Relaxed structures from a DFT study of these cases:
- a 2-atom Al cluster on α-cristobalite SiO2(101) with 2.4 OSiMe3 and 2.4 OH per nm²
- a single Al adatom on α-cristobalite SiO2(101) with 2.4 OSiMe3 and 2.4 OH per nm²
- a 3-atom Al cluster on α-cristobalite SiO2(101) with 2.4 OSiMe3 and 2.4 OH per nm²
- a 4-atom Al cluster on α-cristobalite SiO2(101) with 2.4 OSiMe3 and 2.4 OH per nm²
- a 5-atom Al cluster on α-cristobalite SiO2(101) with 2.4 OSiMe3 and 2.4 OH per nm²
- a 6-atom Al cluster on α-cristobalite SiO2(101) with 2.4 OSiMe3 and 2.4 OH per nm²

They can include metastable forms and reference structures, such as a clean host or a free molecule. Learned potentials proposed many of the starting structures, and made any amorphous part.

A slab (Al3C12H48O64Si36, net moment 1 μB), relaxed in rev-vdW-DF2 with the first 40 atoms held:
163
Lattice="12.8567 0 0 -2.0524 12.6918 0 0 0 30.6" pbc="T T F"
H 7.08 2.814 2
H 3.353 5.987 2
H -0.375 9.16 2
H 8.755 12.333 2
H 1.73 0.184 2.474
H 10.859 3.357 2.474
H 7.132 6.53 2.474
H 3.405 9.703 2.474
O 5.86 1.102 3.332
O 2.133 4.275 3.332
O 11.262 7.448 3.332
O 7.535 10.621 3.332
Si 6.589 2.542 3.355
Si 2.862 5.715 3.355
Si -0.866 8.888 3.355
Si 8.264 12.061 3.355
Si 2.254 0.294 3.843
O 9.266 0.518 3.774
Si 11.383 3.467 3.843
O 5.539 3.691 3.774
Si 7.656 6.64 3.843
O 1.812 6.864 3.774
Si 3.929 9.813 3.843
O 10.942 10.037 3.774
O 0 2.816 3.898
O 9.129 5.989 3.898
O 5.402 9.162 3.898
O 1.675 12.335 3.898
Si 5.232 0.017 4.345
O 2.383 1.84 4.29
Si 1.505 3.19 4.345
O 11.512 5.013 4.29
Si 10.634 6.363 4.345
O 7.785 8.186 4.29
Si 6.907 9.536 4.345
O 4.058 11.358 4.29
O 7.806 2.577 4.414
O 4.078 5.75 4.414
O 0.351 8.923 4.414
O 9.48 12.096 4.414
Si 9.105 1.718 4.853
O 10.418 2.672 4.893
Si 5.377 4.888 4.865
O 6.689 5.846 4.892
Si 1.649 8.066 4.856
O 2.965 9.016 4.892
Si 10.779 11.23 4.875
O -0.766 12.191 4.892
O 5.287 0.637 5.85
O 10.683 7.008 5.839
O 1.514 3.806 5.864
O 6.937 10.159 5.857
O 8.87 1.108 6.334
O 1.405 7.475 6.345
O 5.171 4.279 6.357
O 10.582 10.626 6.373
O 9.616 5.061 7.236
Si 4.832 0.191 7.343
O 0.492 1.877 7.335
Si 10.248 6.558 7.337
O 5.874 8.218 7.273
O 2.114 11.4 7.259
Si 1.114 3.378 7.385
Si 6.497 9.717 7.359
O 11.102 0.533 7.671
O 7.386 3.73 7.746
O 3.635 6.888 7.65
Si 9.604 1.143 7.78
Si 5.872 4.309 7.826
Si 2.141 7.504 7.79
O -0.105 10.052 7.828
O 3.707 1.225 7.894
O 9.113 7.57 7.909
Si -1.616 10.649 7.868
O -0.009 4.375 8.022
O 5.366 10.727 7.954
Si 12.554 0.866 8.336
Si 8.886 4.053 8.29
O 11.527 6.622 8.333
Si 5.096 7.209 8.289
Si 1.401 10.406 8.342
O 6.096 0.253 8.363
O 9.721 2.66 8.366
O 2.412 3.461 8.362
O 5.943 5.828 8.42
O 2.249 9.014 8.402
O 7.755 9.78 8.382
O -1.522 12.168 8.454
O 8.727 0.236 8.789
O 5.01 3.377 8.834
O 1.29 6.581 8.805
Si 3.63 2.515 8.884
Si -0.095 5.737 8.918
Si 8.977 8.848 8.915
O 10.337 9.742 8.867
Si 5.303 12.06 8.893
O 8.912 4.658 9.805
O 4.988 7.816 9.801
O 1.448 11.04 9.848
O 12.427 1.464 9.851
H 4.535 8.669 9.911
H 12.01 2.337 9.956
H 8.469 5.509 9.961
H 1.072 11.927 9.98
O 3.382 1.984 10.392
O 8.687 8.301 10.403
O -0.309 5.417 10.491
H 0.055 8.54 10.453
O 5.135 11.672 10.455
H 7.82 2.149 10.808
H 11.209 8.254 10.875
H 6.096 1.766 11.011
H 9.97 0.144 11.335
H 3.929 4.962 11.269
C -0.62 8.19 11.25
C 7.086 1.679 11.481
H 0.927 3.631 11.489
H 2.336 6.801 11.503
H 6.29 9.789 11.474
H 6.997 5.922 11.652
H 5.288 3.949 11.805
Si -0.119 6.479 11.798
Si 5.491 12.589 11.827
Si 3.187 2.654 11.921
C 4.237 4.203 12.005
Si 8.098 8.123 11.956
H 0.83 1.973 12.122
H 5.633 8.283 12.137
H -0.506 8.895 12.091
C 1.367 2.93 12.211
H 8.691 5.662 12.158
C 6.467 8.993 12.208
C 7.325 12.515 12.206
C 7.811 6.305 12.289
C 1.665 6.584 12.348
H 7.08 2.269 12.412
H 7.663 11.514 12.502
H 2.017 5.675 12.849
H 9.6 9.888 12.843
H 3.442 0.383 12.872
H 10.628 5.713 12.896
H 3.419 11.722 12.866
H 9.609 0.513 13.035
H 4.184 4.666 13.002
H 1.749 7.42 13.063
C 9.354 8.854 13.138
C 3.781 1.39 13.164
H 1.196 3.325 13.226
C 11.688 5.776 13.176
H 10.29 8.284 13.174
H 6.453 9.441 13.212
C 4.462 11.835 13.197
H 4.873 1.364 13.256
H 7.471 6.193 13.332
H 12.027 4.761 13.435
H 4.834 10.838 13.466
H 11.77 6.4 14.08
H 4.474 12.461 14.103
H 3.361 1.61 14.157
H 8.929 8.887 14.154
Al -0.704 11.209 14.283
Al 1.484 10.678 15.489
Al -0.553 9.274 15.936

A slab (Al3C12H48O64Si36, net moment 1 μB), relaxed in PBEsol with the first 40 atoms held:
163
Lattice="12.8567 0 0 -2.0524 12.6918 0 0 0 30.6" pbc="T T F"
H 7.08 2.814 2
H 3.353 5.987 2
H -0.375 9.16 2
H 8.755 12.333 2
H 1.73 0.184 2.474
H 10.859 3.357 2.474
H 7.132 6.53 2.474
H 3.405 9.703 2.474
O 5.86 1.102 3.332
O 2.133 4.275 3.332
O 11.262 7.448 3.332
O 7.535 10.621 3.332
Si 6.589 2.542 3.355
Si 2.862 5.715 3.355
Si -0.866 8.888 3.355
Si 8.264 12.061 3.355
Si 2.254 0.294 3.843
O 9.266 0.518 3.774
Si 11.383 3.467 3.843
O 5.539 3.691 3.774
Si 7.656 6.64 3.843
O 1.812 6.864 3.774
Si 3.929 9.813 3.843
O 10.942 10.037 3.774
O 0 2.816 3.898
O 9.129 5.989 3.898
O 5.402 9.162 3.898
O 1.675 12.335 3.898
Si 5.232 0.017 4.345
O 2.383 1.84 4.29
Si 1.505 3.19 4.345
O 11.512 5.013 4.29
Si 10.634 6.363 4.345
O 7.785 8.186 4.29
Si 6.907 9.536 4.345
O 4.058 11.358 4.29
O 7.806 2.577 4.414
O 4.078 5.75 4.414
O 0.351 8.923 4.414
O 9.48 12.096 4.414
Si 9.107 1.722 4.845
O 10.418 2.672 4.881
Si 5.378 4.891 4.857
O 6.686 5.847 4.882
Si 1.65 8.066 4.857
O 2.961 9.019 4.884
Si 10.78 11.234 4.867
O -0.764 12.186 4.882
O 1.591 3.8 5.85
O 10.675 6.995 5.848
O 5.276 0.622 5.856
O 6.889 10.152 5.856
O 8.88 1.127 6.328
O 5.17 4.289 6.347
O 1.422 7.51 6.363
O 10.583 10.649 6.371
O 9.634 5.044 7.221
O 0.609 1.808 7.255
Si 1.204 3.312 7.348
O 5.925 8.204 7.332
O 2.237 11.346 7.301
Si 4.919 0.161 7.364
Si 10.289 6.522 7.356
Si 6.542 9.703 7.38
O 11.155 0.62 7.597
O 7.396 3.766 7.709
O 3.646 6.959 7.678
Si 9.645 1.171 7.754
Si 5.876 4.304 7.809
Si 2.127 7.481 7.824
O -0.091 10.14 7.783
O 0.056 4.292 7.933
Si -1.628 10.678 7.863
O 3.77 1.111 8.001
O 9.195 7.52 8.014
O 5.444 10.682 8.078
O 6.212 0.233 8.325
Si 12.593 0.906 8.294
O 2.484 3.379 8.34
Si 8.884 4.067 8.281
O 11.598 6.52 8.307
Si 5.112 7.214 8.332
O 7.88 9.784 8.278
Si 1.407 10.39 8.298
O 9.706 2.672 8.366
O 5.905 5.804 8.433
O 2.156 8.978 8.503
O -1.561 12.174 8.482
O 8.838 0.203 8.755
O 5.064 3.314 8.795
O 1.314 6.493 8.803
Si 3.692 2.46 8.922
Si -0.048 5.605 8.885
Si 9.032 8.853 8.938
O 10.414 9.711 8.867
Si 5.404 12.07 8.937
O 12.484 1.571 9.77
H 12.2 2.499 9.848
O 8.912 4.675 9.787
O 1.404 11.129 9.826
H 1.212 12.097 9.831
O 5.032 7.77 9.854
H 8.351 5.44 9.999
H 4.614 8.63 10.025
O 3.463 1.974 10.439
O -0.263 5.092 10.396
O 8.641 8.456 10.438
O 5.217 11.824 10.519
H -0.434 8.038 10.564
H 8.192 2.265 10.653
H 10.735 7.591 10.919
H 6.465 2.006 11.016
H 3.401 5.059 10.951
H 10.249 0.17 11.081
C -1.105 7.617 11.334
C 7.488 1.869 11.401
H 5 4.424 11.425
H 6.878 6.061 11.409
H 6.225 9.927 11.467
H 0.852 3.267 11.68
C 3.938 4.479 11.718
Al 1.59 10.415 11.718
Si 7.856 0.084 11.801
Si -0.486 5.946 11.839
Si 3.273 2.75 11.932
Si 7.996 8.205 11.962
C 7.646 12.54 11.978
H 8.531 5.746 12.071
C 7.637 6.386 12.142
H 1.868 6.673 12.129
H 1.125 1.597 12.241
H 10.275 4.68 12.25
H -1.069 8.332 12.172
H 5.541 8.434 12.155
C 6.395 9.126 12.203
H 7.912 11.493 12.191
H 7.597 2.494 12.303
C 1.465 2.641 12.345
H 3.878 5.047 12.661
H 10.061 0.456 12.824
C 11.18 4.917 12.832
C 1.117 6.16 12.751
H 9.624 9.769 13.037
H 5.339 1.925 13.055
H 11.656 3.964 13.121
H 1.54 5.213 13.116
H 7.195 6.21 13.138
C 4.254 1.863 13.229
H 6.394 9.586 13.204
H 3.837 12.26 13.247
H 3.965 0.798 13.292
C 9.209 8.771 13.258
Al -0.361 11.145 13.254
C 4.934 12.235 13.348
H 1.281 2.949 13.389
H 10.057 8.083 13.383
H 0.93 6.822 13.614
H 5.212 11.208 13.627
H 10.875 5.434 13.757
Al 1.742 10.092 14.132
H 7.267 0.211 14.18
H 4.04 2.324 14.21
H 8.683 8.839 14.225

A slab (Al3C12H48O64Si36, net moment 1 μB), relaxed in rev-vdW-DF2 with the first 40 atoms held:
163
Lattice="12.8567 0 0 -2.0524 12.6918 0 0 0 30.6" pbc="T T F"
H 7.08 2.814 2
H 3.353 5.987 2
H -0.375 9.16 2
H 8.755 12.333 2
H 1.73 0.184 2.474
H 10.859 3.357 2.474
H 7.132 6.53 2.474
H 3.405 9.703 2.474
O 5.86 1.102 3.332
O 2.133 4.275 3.332
O 11.262 7.448 3.332
O 7.535 10.621 3.332
Si 6.589 2.542 3.355
Si 2.862 5.715 3.355
Si -0.866 8.888 3.355
Si 8.264 12.061 3.355
Si 2.254 0.294 3.843
O 9.266 0.518 3.774
Si 11.383 3.467 3.843
O 5.539 3.691 3.774
Si 7.656 6.64 3.843
O 1.812 6.864 3.774
Si 3.929 9.813 3.843
O 10.942 10.037 3.774
O 0 2.816 3.898
O 9.129 5.989 3.898
O 5.402 9.162 3.898
O 1.675 12.335 3.898
Si 5.232 0.017 4.345
O 2.383 1.84 4.29
Si 1.505 3.19 4.345
O 11.512 5.013 4.29
Si 10.634 6.363 4.345
O 7.785 8.186 4.29
Si 6.907 9.536 4.345
O 4.058 11.358 4.29
O 7.806 2.577 4.414
O 4.078 5.75 4.414
O 0.351 8.923 4.414
O 9.48 12.096 4.414
Si 9.106 1.72 4.849
O 10.42 2.671 4.891
Si 5.377 4.888 4.864
O 6.688 5.847 4.892
Si 1.648 8.062 4.862
O 2.962 9.018 4.895
Si 10.778 11.23 4.876
O -0.763 12.185 4.893
O 1.586 3.808 5.85
O 10.682 7.017 5.843
O 5.278 0.639 5.852
O 6.88 10.156 5.861
O 8.874 1.107 6.325
O 5.163 4.268 6.348
O 1.41 7.48 6.361
O 10.573 10.629 6.377
O 9.592 5.06 7.168
Si 4.868 0.18 7.35
O 0.566 1.824 7.254
Si 1.167 3.332 7.345
Si 10.25 6.541 7.34
O 5.865 8.22 7.333
O 2.176 11.365 7.262
Si 6.492 9.721 7.384
O 11.138 0.562 7.626
O 7.388 3.712 7.725
O 3.623 6.887 7.704
Si 9.637 1.158 7.754
Si 5.873 4.284 7.812
Si 2.113 7.459 7.826
O -0.111 10.076 7.811
O 0.011 4.324 7.902
Si -1.639 10.652 7.876
O 3.711 1.148 7.951
O 9.139 7.546 7.971
O 5.389 10.716 8.062
Si 8.89 4.06 8.246
Si 12.588 0.884 8.296
O 9.745 2.679 8.329
O 11.529 6.53 8.338
Si 5.095 7.189 8.334
O 7.811 9.799 8.319
Si 1.401 10.375 8.281
O 6.135 0.252 8.352
O 2.431 3.41 8.363
O 5.94 5.8 8.41
O 2.194 8.978 8.459
O -1.532 12.164 8.471
O 8.783 0.237 8.761
O 5.03 3.323 8.805
O 1.261 6.521 8.825
Si 3.647 2.473 8.911
Si -0.097 5.617 8.888
Si 8.977 8.853 8.94
O 10.362 9.719 8.887
Si 5.348 12.096 8.94
O 8.942 4.706 9.742
O 12.481 1.548 9.778
O 1.43 11.101 9.811
H 12.149 2.459 9.866
H 8.342 5.442 9.948
O 5.022 7.733 9.866
H 1.151 12.044 9.861
H 4.466 8.501 10.087
O 3.419 1.968 10.426
O -0.297 5.075 10.396
O 8.596 8.399 10.432
O 5.183 11.868 10.532
H 8.233 2.314 10.589
H -0.475 8.022 10.636
H 3.071 5.075 10.822
H 6.504 2.075 10.937
H 10.679 7.562 10.873
H 10.262 0.214 10.993
H 6.661 6.051 11.143
H 4.743 4.588 11.205
C 7.521 1.94 11.337
C -1.192 7.582 11.35
H 6.141 9.841 11.29
C 3.704 4.572 11.57
H 0.728 3.129 11.682
Al 1.828 10.338 11.713
Si 7.88 0.153 11.775
Si 3.188 2.799 11.89
Si -0.617 5.886 11.851
Si 7.854 8.106 11.912
C 7.68 12.592 11.904
H 10.137 4.585 12.046
H 8.168 5.605 12.029
C 7.327 6.311 11.981
H 7.95 11.546 12.112
H 7.624 2.584 12.225
H -1.222 8.268 12.207
C 6.357 9.198 12.153
H 1.129 1.499 12.271
C 1.394 2.566 12.348
H 5.462 8.589 12.349
H 1.699 6.633 12.355
H 3.669 5.171 12.492
H 10.123 0.51 12.736
C 10.972 4.824 12.721
C 0.913 6.088 12.898
H 6.735 6.166 12.9
H 5.334 2.197 13.017
H 11.431 3.873 13.039
H 6.512 9.848 13.024
Al -0.326 11.081 13.038
C 4.263 2.054 13.213
H 9.536 9.446 13.188
H 4.062 0.978 13.327
H 1.323 5.142 13.273
C 9.049 8.465 13.305
H 3.898 12.402 13.288
H 1.206 2.883 13.385
H 9.835 7.709 13.415
C 4.993 12.38 13.375
H 10.571 5.316 13.62
H 5.275 11.377 13.719
H 0.641 6.715 13.763
H 7.338 0.41 14.156
H 4.029 2.542 14.174
H 8.474 8.492 14.247
Al 1.742 10.163 14.189

A slab (Al4C12H48O64Si36), relaxed in r2SCAN+rVV10 with the first 40 atoms held:
164
Lattice="12.8567 0 0 -2.0524 12.6918 0 0 0 30.6" pbc="T T F"
H 7.08 2.814 2
H 3.353 5.987 2
H -0.375 9.16 2
H 8.755 12.333 2
H 1.73 0.184 2.474
H 10.859 3.357 2.474
H 7.132 6.53 2.474
H 3.405 9.703 2.474
O 5.86 1.102 3.332
O 2.133 4.275 3.332
O 11.262 7.448 3.332
O 7.535 10.621 3.332
Si 6.589 2.542 3.355
Si 2.862 5.715 3.355
Si -0.866 8.888 3.355
Si 8.264 12.061 3.355
Si 2.254 0.294 3.843
O 9.266 0.518 3.774
Si 11.383 3.467 3.843
O 5.539 3.691 3.774
Si 7.656 6.64 3.843
O 1.812 6.864 3.774
Si 3.929 9.813 3.843
O 10.942 10.037 3.774
O 0 2.816 3.898
O 9.129 5.989 3.898
O 5.402 9.162 3.898
O 1.675 12.335 3.898
Si 5.232 0.017 4.345
O 2.383 1.84 4.29
Si 1.505 3.19 4.345
O 11.512 5.013 4.29
Si 10.634 6.363 4.345
O 7.785 8.186 4.29
Si 6.907 9.536 4.345
O 4.058 11.358 4.29
O 7.806 2.577 4.414
O 4.078 5.75 4.414
O 0.351 8.923 4.414
O 9.48 12.096 4.414
Si 9.104 1.722 4.836
Si 5.376 4.892 4.846
Si 1.649 8.069 4.839
O 10.41 2.672 4.866
O 6.682 5.845 4.866
O 2.957 9.016 4.865
Si 10.778 11.235 4.854
O -0.774 12.19 4.865
O 5.276 0.63 5.839
O 10.672 7.001 5.828
O 6.938 10.153 5.845
O 1.521 3.8 5.851
O 8.886 1.123 6.313
O 5.177 4.298 6.333
O 1.435 7.483 6.323
O 10.59 10.641 6.345
O 9.616 5.063 7.221
Si 4.841 0.185 7.328
O 0.499 1.882 7.308
Si 10.254 6.547 7.317
O 5.88 8.224 7.254
Si 6.508 9.711 7.337
O 2.123 11.405 7.252
Si 1.127 3.368 7.36
O 11.101 0.578 7.658
O 7.377 3.764 7.715
O 3.64 6.931 7.676
Si 9.602 1.159 7.755
Si 5.868 4.325 7.793
Si 2.142 7.519 7.771
O -0.108 10.095 7.791
Si -1.616 10.669 7.828
O 3.738 1.217 7.894
O 9.141 7.558 7.908
O 5.399 10.72 7.939
O 0.023 4.369 7.99
O 6.118 0.235 8.311
Si 12.556 0.881 8.3
O 9.684 2.668 8.339
O 2.423 3.434 8.322
Si 8.873 4.061 8.255
O 11.542 6.596 8.282
Si 5.112 7.224 8.271
O 7.772 9.754 8.337
Si 1.392 10.415 8.311
O 5.927 5.834 8.385
O 2.215 9.022 8.371
O -1.548 12.179 8.41
O 8.732 0.235 8.739
Si 3.648 2.517 8.848
O 5.009 3.387 8.779
O 1.287 6.583 8.755
O 10.347 9.747 8.806
Si 5.32 12.06 8.848
Si -0.081 5.73 8.864
Si 9.003 8.856 8.867
O 12.456 1.481 9.802
O 8.889 4.676 9.756
O 5.067 7.834 9.775
O 1.432 11.033 9.808
H 12.081 2.359 9.923
H 8.42 5.501 9.906
H 4.661 8.697 9.903
H 0.989 11.87 9.978
O 3.408 2.023 10.359
O -0.307 5.406 10.422
O 8.728 8.35 10.365
H 0.02 8.493 10.361
O 5.14 11.679 10.398
H 7.639 2.123 10.649
H 11.188 8.192 10.762
H 5.945 1.724 10.939
H 3.919 5.005 11.14
C -0.653 8.149 11.151
H 9.861 0.315 11.337
C 6.947 1.673 11.366
H 0.948 3.676 11.386
H 6.405 9.891 11.378
H 6.909 6.041 11.483
H 2.282 6.846 11.469
H 5.28 4.02 11.679
Si -0.15 6.453 11.723
Si 3.198 2.733 11.85
Si 5.404 12.615 11.76
C 4.24 4.277 11.89
Si 8.101 8.147 11.875
H 0.874 2.03 12.027
H -0.568 8.872 11.969
C 1.385 2.992 12.115
H 8.549 5.67 12.058
C 7.708 6.355 12.163
H 5.687 8.487 12.162
C 6.56 9.14 12.153
C 7.219 12.648 12.184
H 6.971 2.296 12.264
C 1.618 6.556 12.287
H 7.619 11.681 12.491
H 1.983 5.625 12.715
H 10.589 5.693 12.768
H 9.641 9.782 12.781
H 3.326 11.769 12.78
H 3.336 0.541 12.941
H 4.202 4.77 12.864
H 9.434 0.651 13.014
H 1.187 3.378 13.118
C 11.636 5.753 13.071
H 1.69 7.328 13.06
H 10.298 8.125 13.075
C 9.407 8.751 13.095
H 6.609 9.654 13.115
C 4.368 11.844 13.096
H 4.854 1.397 13.211
C 3.776 1.527 13.152
H 7.314 6.241 13.177
H 11.962 4.741 13.319
H 4.711 10.833 13.319
H 11.701 6.357 13.98
H 4.396 12.416 14.027
H 3.421 1.886 14.127
H 8.954 8.749 14.092
Al 12.448 0.055 14.51
Al 0.686 9.96 14.551
Al 11.048 10.292 14.564
Al -0.012 12.374 14.87

A slab (Al4C12H48O64Si36), relaxed in r2SCAN+rVV10 with the first 40 atoms held:
164
Lattice="12.8567 0 0 -2.0524 12.6918 0 0 0 30.6" pbc="T T F"
H 7.08 2.814 2
H 3.353 5.987 2
H -0.375 9.16 2
H 8.755 12.333 2
H 1.73 0.184 2.474
H 10.859 3.357 2.474
H 7.132 6.53 2.474
H 3.405 9.703 2.474
O 5.86 1.102 3.332
O 2.133 4.275 3.332
O 11.262 7.448 3.332
O 7.535 10.621 3.332
Si 6.589 2.542 3.355
Si 2.862 5.715 3.355
Si -0.866 8.888 3.355
Si 8.264 12.061 3.355
Si 2.254 0.294 3.843
O 9.266 0.518 3.774
Si 11.383 3.467 3.843
O 5.539 3.691 3.774
Si 7.656 6.64 3.843
O 1.812 6.864 3.774
Si 3.929 9.813 3.843
O 10.942 10.037 3.774
O 0 2.816 3.898
O 9.129 5.989 3.898
O 5.402 9.162 3.898
O 1.675 12.335 3.898
Si 5.232 0.017 4.345
O 2.383 1.84 4.29
Si 1.505 3.19 4.345
O 11.512 5.013 4.29
Si 10.634 6.363 4.345
O 7.785 8.186 4.29
Si 6.907 9.536 4.345
O 4.058 11.358 4.29
O 7.806 2.577 4.414
O 4.078 5.75 4.414
O 0.351 8.923 4.414
O 9.48 12.096 4.414
Si 9.102 1.721 4.838
Si 5.377 4.894 4.84
Si 1.648 8.069 4.834
O 10.412 2.667 4.868
O 6.683 5.844 4.864
O 2.956 9.017 4.865
Si 10.778 11.232 4.854
O -0.778 12.195 4.869
O 10.671 6.987 5.837
O 6.983 10.176 5.827
O 5.25 0.61 5.857
O 1.52 3.799 5.86
O 8.88 1.118 6.316
O 5.187 4.28 6.314
O 1.417 7.468 6.305
O 10.598 10.633 6.347
O 6.017 8.147 7.147
O 0.618 1.84 7.313
O 9.803 4.977 7.278
Si 10.368 6.492 7.345
Si 6.597 9.646 7.302
O 2.19 11.351 7.283
Si 4.902 0.133 7.368
Si 1.237 3.344 7.388
O 3.722 6.941 7.475
O 11.138 0.611 7.586
O 7.475 3.81 7.578
Si 5.949 4.307 7.737
Si 2.22 7.476 7.703
Si 9.602 1.109 7.752
O -0.071 10.08 7.763
Si -1.59 10.607 7.822
O 5.456 10.599 7.926
O 9.247 7.437 8.02
O 3.828 1.126 8.053
O 0.124 4.261 8.135
Si 12.603 0.826 8.189
O 11.72 6.565 8.219
Si 5.166 7.204 8.153
O 6.237 0.156 8.277
O 2.573 3.384 8.282
Si 8.926 4.029 8.256
O 2.254 8.962 8.34
O 7.878 9.681 8.271
Si 1.431 10.356 8.315
O 9.666 2.592 8.4
O 5.947 5.805 8.35
O -1.559 12.128 8.419
O 8.829 0.088 8.717
O 5.179 3.302 8.72
O 1.464 6.465 8.691
O 10.409 9.672 8.808
Si 5.394 11.934 8.842
Si 3.788 2.502 8.906
Si 0.055 5.705 8.892
Si 9.058 8.783 8.913
O 5.032 7.861 9.623
O 12.44 1.505 9.731
H 4.657 8.741 9.724
H 11.948 2.344 9.757
O 8.849 4.624 9.757
O 1.456 10.931 9.823
H 8.519 5.517 9.892
H -0.337 8.622 10.204
H 0.76 11.512 10.161
O 8.703 8.356 10.405
O 5.187 11.482 10.362
O 3.587 2.228 10.472
O -0.165 5.554 10.475
H 6.418 1.752 10.765
H 4.691 5.207 10.845
H 8.175 1.614 10.929
H 2.178 8.009 11.085
H 11.066 8.139 11.07
C -0.714 8.261 11.164
H 5.978 4.097 11.317
C 7.22 1.415 11.426
H 1.562 4.224 11.441
H 2.651 6.341 11.399
Al 12.606 0.819 11.539
C 5.001 4.489 11.608
Si 0.168 6.707 11.661
C 1.988 7.142 11.722
H 6.112 9.298 11.744
H 5.861 7.557 11.825
Si 5.051 12.287 11.826
Si 3.75 3.129 11.877
H -0.525 9.055 11.894
H 7.848 5.633 12.025
H 9.582 5.957 11.982
Si 8.268 8.089 11.991
H 2.585 12.07 11.974
C 6.449 8.38 12.227
H 7.204 2.035 12.325
C 2.095 3.827 12.305
C 8.63 6.304 12.389
H 7.425 11.891 12.434
H 5.124 5.043 12.544
H 3.42 10.605 12.482
C 3.441 11.697 12.54
H 2.272 7.417 12.742
H 9.273 10.242 12.709
Al -0.753 11.919 12.679
H 1.469 3.052 12.753
C 6.461 11.835 12.945
H 2.209 4.631 13.036
C 9.257 9.216 13.084
H 5.265 1.658 13.236
Al 11.119 2.087 13.173
H 11.309 5.899 13.249
H 10.293 8.892 13.194
C 4.255 2.053 13.301
C -0.466 6.035 13.271
H 6.238 8.463 13.297
H 3.561 1.218 13.423
H 6.359 10.841 13.38
H -0.016 5.072 13.516
H 8.673 6.179 13.475
H 3.315 11.982 13.585
H 6.506 12.552 13.771
H -0.236 6.73 14.083
H 8.814 9.246 14.084
Al 12.596 0.403 14.242
H 4.189 2.659 14.21

A slab (Al4C12H48O64Si36, net moment 2 μB), relaxed in r2SCAN+rVV10 with the first 40 atoms held:
164
Lattice="12.8567 0 0 -2.0524 12.6918 0 0 0 30.6" pbc="T T F"
H 7.08 2.814 2
H 3.353 5.987 2
H -0.375 9.16 2
H 8.755 12.333 2
H 1.73 0.184 2.474
H 10.859 3.357 2.474
H 7.132 6.53 2.474
H 3.405 9.703 2.474
O 5.86 1.102 3.332
O 2.133 4.275 3.332
O 11.262 7.448 3.332
O 7.535 10.621 3.332
Si 6.589 2.542 3.355
Si 2.862 5.715 3.355
Si -0.866 8.888 3.355
Si 8.264 12.061 3.355
Si 2.254 0.294 3.843
O 9.266 0.518 3.774
Si 11.383 3.467 3.843
O 5.539 3.691 3.774
Si 7.656 6.64 3.843
O 1.812 6.864 3.774
Si 3.929 9.813 3.843
O 10.942 10.037 3.774
O 0 2.816 3.898
O 9.129 5.989 3.898
O 5.402 9.162 3.898
O 1.675 12.335 3.898
Si 5.232 0.017 4.345
O 2.383 1.84 4.29
Si 1.505 3.19 4.345
O 11.512 5.013 4.29
Si 10.634 6.363 4.345
O 7.785 8.186 4.29
Si 6.907 9.536 4.345
O 4.058 11.358 4.29
O 7.806 2.577 4.414
O 4.078 5.75 4.414
O 0.351 8.923 4.414
O 9.48 12.096 4.414
Si 9.103 1.722 4.836
Si 5.377 4.891 4.849
Si 1.649 8.069 4.84
O 10.41 2.671 4.867
O 6.681 5.845 4.867
O 2.957 9.016 4.866
Si 10.778 11.235 4.854
O -0.774 12.191 4.866
O 5.28 0.638 5.835
O 1.522 3.804 5.849
O 10.673 7.001 5.829
O 6.94 10.154 5.844
O 8.878 1.121 6.31
O 5.184 4.296 6.338
O 1.432 7.487 6.326
O 10.587 10.64 6.345
O 9.608 5.074 7.229
O 2.126 11.419 7.249
Si 4.845 0.199 7.325
O 0.49 1.894 7.305
Si 10.247 6.558 7.32
O 5.882 8.235 7.264
Si 6.513 9.72 7.34
Si 1.123 3.379 7.357
O 11.099 0.573 7.638
Si 9.603 1.161 7.748
O 7.376 3.767 7.742
O 3.638 6.941 7.672
Si 5.865 4.329 7.804
Si 2.142 7.532 7.773
O -0.104 10.101 7.782
Si -1.614 10.672 7.826
O 3.741 1.234 7.885
O 9.139 7.576 7.902
O 5.404 10.735 7.934
O 0.022 4.39 7.979
O 6.121 0.249 8.308
Si 12.549 0.883 8.288
O 9.698 2.673 8.32
O 2.415 3.444 8.322
Si 8.878 4.064 8.264
O 11.536 6.611 8.287
Si 5.109 7.234 8.275
O 7.778 9.771 8.339
Si 1.393 10.428 8.305
O 5.921 5.842 8.386
O 2.215 9.036 8.371
O -1.547 12.185 8.4
O 8.734 0.248 8.743
O 4.998 3.401 8.795
O 1.284 6.604 8.765
O 10.354 9.753 8.811
Si 5.322 12.072 8.847
Si 3.638 2.526 8.851
Si -0.082 5.746 8.859
Si 9.004 8.865 8.876
O 12.434 1.481 9.791
O 8.922 4.658 9.772
O 5.051 7.835 9.781
O 1.421 11.057 9.801
H 12.045 2.354 9.904
H 4.669 8.709 9.91
H 1.067 11.942 9.93
H 8.418 5.454 9.962
O 3.379 2.007 10.349
O -0.306 5.407 10.415
O 8.735 8.36 10.371
O 5.137 11.687 10.395
H 0.041 8.51 10.509
H 7.601 2.144 10.686
H 11.192 8.211 10.845
H 5.913 1.705 10.962
H 9.845 0.374 11.337
H 3.893 4.931 11.285
H 6.819 6.069 11.3
C -0.661 8.134 11.259
H 6.398 9.893 11.319
C 6.915 1.665 11.391
H 0.912 3.615 11.409
H 2.249 6.767 11.595
Si -0.187 6.406 11.749
H 5.232 3.929 11.85
Si 5.403 12.615 11.763
Si 3.147 2.628 11.878
Si 8.067 8.129 11.868
H 0.794 1.962 12.011
C 4.181 4.172 12.018
H 8.382 5.622 12.028
C 1.329 2.907 12.125
C 7.565 6.344 12.053
H -0.597 8.809 12.116
C 6.545 9.165 12.117
H 5.654 8.537 12.162
C 7.219 12.668 12.178
H 6.924 2.264 12.307
C 1.558 6.472 12.387
H 7.641 11.7 12.448
H 10.514 5.59 12.632
H 1.9 5.526 12.803
H 3.351 11.711 12.782
H 3.288 0.362 12.862
H 9.422 0.653 13.026
H 4.096 4.623 13.01
C 11.538 5.626 13.011
H 7.07 6.232 13.024
H 9.648 9.649 13.001
C 3.69 1.348 13.111
H 1.137 3.284 13.134
H 10.21 7.984 13.147
H 6.622 9.711 13.059
C 4.389 11.817 13.101
H 4.773 1.267 13.183
H 11.863 4.6 13.199
H 1.622 7.228 13.175
C 9.324 8.615 13.152
H 4.765 10.822 13.338
H 11.54 6.166 13.961
H 4.405 12.412 14.018
H 3.308 1.615 14.101
H 8.87 8.552 14.144
Al 9.033 3.933 15.016
Al 6.555 3.992 15.577
Al 8.238 1.83 16.199
Al 5.715 1.79 16.552
